A surface Mg atom (bonded to 5 O, and to N of the adsorbate; 0.2 Å above the adsorbate-free surface's top heavy atom; one of 3 alike) beside intact adsorbed Zr(NMe2)4 on clean MgO(100) (surface concentration Γ = 0.71 nm⁻²) was studied in r²SCAN ΔSCF on r²SCAN+rVV10 geometries (remark: its lab check passed, but had no case like this), where its core-level Mg 2p3/2 binding-energy shift (relative to the substrate's own line) equals 0.36 eV, its initial-state part of the Mg 2p3/2 shift (relative to the substrate's own line) equals 0.33 eV and its final-state (screening) part of the Mg 2p3/2 shift (relative to the substrate's own line) equals 0.03 eV.